Calculated properties

compound & symmetry & case & theory & calculated band gap E$_{g}$ [eV] \\
\hline
Hf$_{3}$S$_{3}$Se$_{2}$Te & R3 & atomically thin sheet, 2L & HSE06+D3 & 1.1 \\